Calculated properties

formula	symmetry	case	functional	remark	result	experiment
Cd4STe3	No. 31	-	optPBE-vdW	-	calculated band gap 0.55 eV	-
AgIn3As2S2	No. 115	-	r²SCAN	-	lowest optical phonon at the zone centre (negative if imaginary) 32.85 cm⁻¹	-
Cs2ZnCl4	No. 139	-	GGA-PBEsol	without LO-TO splitting	highest zone-center phonon frequency 230 cm-1	-
RbLiHgF6	No. 149	-	GGA-PBEsol	-	calculated band gap 0.00 eV	-
MgCdSnS3	No. 156	-	HSE	-	calculated smallest direct gap 1.759 eV	-
SrCa3Zn6Ga2	No. 160	-	PET-OMat-S (machine-learned potential)	-	volume 21.4 Å³/atom	-
kesterite Ag2ZnGeS4	I-4	-	r²SCAN+rVV10	doubtful: it includes the strain energy of another functional's geometry	formation energy -0.53 eV/atom	Ag2ZnGeS4 (phase not stated): formation enthalpy = -449.2 kJ/mol, or -0.582 eV/atom (298.15 K, from equilibrium with GeS, GeS2 and ZnS, extrapolated from about 500 K, EMF of galvanic cells)
LiIrS2	No. 164	-	GGA-PBEsol	-	volume 15.5 Å³/atom	-
Li7TaO6	No. 146	-2.4% uniaxial strain along [0001]	WC	-	volume 9.3 Å³/atom	-
HfNbCN	No. 109	-	r²SCAN	-	density 10.70 g/cm³; mean distance to the nearest neighbour 2.217 Å; lattice constant a 4.508 Å; lattice constant c 9.083 Å; mean distance from the Nb site to its 6 nearest neighbours 2.267 Å	-
Al5As3Se3	No. 25	-	DFT-LDA	-	mean electron effective mass 0.29 m_e	-
Rb2CdF4	No. 139	-	WC	-	volume 19.2 Å³/atom	-
MgCdSe2	No. 160	-1.2% uniaxial strain along [0001]	r²SCAN	-	energy relative to the unstrained cell 0.815 meV/atom; uniaxial stress, positive in tension -0.734 GPa	-
Sc2PdAg	No. 225	-	BEEF-vdW	-	formation energy -0.53 eV/atom	-
Na2BaO2	No. 164	-	r²SCAN	-	formation energy -1.96 eV/atom	-
L10 CoPt	P4/mmm	+1% uniaxial strain along [001]	MEAM (force field)	-	lowest optical phonon at the zone centre (negative if imaginary) 173.8 cm⁻¹	-